First-principles data

At the DD-PBE0 on HSE06 geometries level, a pair made of an O vacancy and a F-for-O substitution (V$_\text{O}$–F$_\text{O}$) in monoclinic zirconium(IV) oxide [P2$_{1}$/c, no. 14] (charge 0, spin 1/2, on the O site with 4 Zr at a mean 2.21 Å and the O site with 3 Zr at a mean 2.09 Å, about C1 symmetry, nucleus: Zr with 5 O at 2.11 to 2.23 Å and 1 F at 2.23 Å, with the most spin) (remark: hardly checked against measurements for such a metal; the orbital term is left out, and may be large; the isotropic part lacks core polarization) shows a ⁹¹Zr dipolar hyperfine term T (A∥ = a$_{iso}$ + 2T) of -11.2 MHz.
At the harmonic transition-state theory on r²SCAN+rVV10//rev-vdW-DF2 level, the reaction SiH2SiH2* → 2 SiH2* on Co/Si-terminated CoSi(100) precovered with 12.8 Si per nm² (1.17 nm² cell) (remark: the same calculation in rev-vdW-DF2 missed its lab check on clean surfaces' barriers; the slab's lower magnetic state isn't used) shows a log10(k$_{rev}$/s⁻¹) at 300 °C, per site at unit coverages of 3.5.